## HfO$_{2}$ (hafnium oxide) in Pca2$_{1}$, In substitutional on Hf, charge +1, spin 1, about C1 symmetry, nucleus: O with 2 Hf at 2.12 to 2.18 Å, 1 In at 2.33 Å and 1 O at 2.42 Å, with the most spin
HSE06 results
remark: a lower, rearranged state exists; the electron may be partly the host's own
principal component of A(¹⁷O) with the smallest absolute value: 30.8 MHz
intermediate-magnitude principal value of the ¹⁷O hyperfine tensor: 32.5 MHz
principal component of A(¹⁷O) with the largest absolute value: -134 MHz
A$_{iso}$^core(¹⁷O): 47.6 MHz